monoclinic NaOH (P21/m), Mg substituting for Na, 1 in 8 | GGA-PBEsol | substitutional energy: -0.55 eV